Computed values

| crystal | space group | theory | optical absorption per unit volume of a small spherical particle in water between 400 and 700 nm [μm²/μm³] | optical absorption per unit volume of a small spherical particle in water between 700 and 1350 nm [μm²/μm³] |
|---|---|---|---|---|
| tetragonal Ga4Ir3Ni | I4/mmm, tetragonal | r2SCAN | 17 | 5.3 |
| tetragonal Ga6Mg | P4/nbm, tetragonal | r2SCAN | 5.4 | 2.1 |
| RhPt4Zn5 | P4/mmm | r2SCAN | 21 | 5.1 |
| hexagonal Cu2Mg3Sr | P6/mmm, hexagonal | r2SCAN | 27 | 2.7 |
| tetragonal Pd3Ni | I4/mmm, tetragonal | r2SCAN | 15 | 2.8 |
| orthorhombic AlAgLa2 | Pmm2, orthorhombic | r2SCAN | 18 | 4.4 |
| monoclinic Pd4Ba3Ge2 | C2/m, monoclinic | r2SCAN | 24 | 6.2 |
| tetragonal SnNi9Ge2 | P4/mmm, tetragonal | r2SCAN | 19 | 2.4 |
| hexagonal CuHoGe | P6_3/mmc, hexagonal | r2SCAN | 21 | 3.9 |
| RuZn2Ga | P21/m | r2SCAN | 12 | 5.0 |
| rhombohedral Mo4V | R-3m, rhombohedral | r2SCAN | 9.6 | 3.8 |
| cubic Sn2NiLa6 | Fm-3m, cubic | r2SCAN | 17 | 5.9 |
| rhombohedral Ni4BaSb2 | R-3m, rhombohedral | r2SCAN | 25 | 6.6 |
| cubic ZnIrLa4 | F-43m, cubic | r2SCAN | 21 | 3.6 |
| orthorhombic Pd2NiSb2 | Ibam, orthorhombic | r2SCAN | 15 | 4.2 |
| orthorhombic V3SiN | Cmcm, orthorhombic | r2SCAN | 16 | 4.1 |